DFT results

Within SevenNet-l3i5 (machine-learned potential), V$_{6}$AlSn (space group #200) is found to have a V/N of 14.7 A^3/atom.
Within HSE06, Sn incorporated on the Pb sublattice (next to 2 S and 4 Se) in Pb$_{2}$SSe (space group #65) (6.25% Sn) is found to have a cell parameter a of 8.583 Å, a length of lattice vector b of 12.13 Å, a lattice parameter c of 8.568 Å, an average distance from the impurity site to the 6 nearest atoms of 2.997 Å and a lattice volume change on a per-atom basis of -0.314 %.
Sb_Zn in KZn₂BO₃Br₂ (space group R32) (1 in 14) was studied in r2SCAN+D3(BJ)-ATM, where its energy of substitution equals 3.87 eV.
Sc$_{4}$AgZn$_{5}$ (space group #123) was studied in PBEsol, where its electronic DOS in a window of about ±0.2 eV centered on the Fermi energy equals 0.739 states/eV per atom, its polycrystalline shear modulus in the Voigt-Reuss-Hill approximation equals 46.71 GPa, its polycrystalline Young's modulus (Hill) equals 119.0 GPa, its elastic stiffness constant C$_{11}$ equals 117.9 GPa, its elastic stiffness constant C$_{12}$ equals 75.28 GPa and its elastic stiffness constant C$_{13}$ equals 69.37 GPa.
Within r2SCAN, the neutral N self-interstitial in Zr$_{6}$NO$_{2}$ (space group #58) (36-atom cell) is found to have a greatest distance moved by any host atom of 0.096 Å.
Co incorporated on the Ni sublattice (next to 3 Ga, 1 La, 3 Ni and 3 Y) in LaYNi$_{4}$Ga$_{2}$ (space group #187) (1 in 16) was studied in r2SCAN+rVV10, where its energy of substitution equals 0.76 eV.
Nb incorporated on the Mo sublattice (site 2 of 2) in Mo$_{2}$AlC (space group #160) (1 in 14) was studied in r2SCAN+rVV10, where its energy of substitution equals -0.85 eV.
A neutral Ti vacancy defect (15-fold site) in Ti$_{3}$AlC (space group #63) (30-atom cell, from the pure elements) was studied in LDA (remark: doubtful: it includes the strain energy of another functional's geometry), where its ΔE$_{f}$ equals 4.70 eV.